HCl-modified (1.7 nm⁻²) reconstructed a-InGaZnO4 surface with OH, recoil ejection of Cl from the surface, kick along the outward normal to the Cl atom, which has 1 Cl-Ga bond to the surface and is outermost, 1.16 nm² cell at 0 K, one trajectory after a recoil of 5.369 eV by r2SCAN molecular dynamics (remark: a learned potential made the glass) => peak restoring force on Cl 2.36 eV/Å, vertical distance risen by Cl at the point of strongest force 0.76 angstrom, polar emission angle as the Cl comes clear of the surface 23 degrees, surface-parallel component of the Cl kinetic energy at escape 0.14 eV, lattice kinetic energy as the departing Cl atom clears the slab 0.12 eV, displacement of the most displaced slab atom as the chlorine atom clears the surface 1.04 angstrom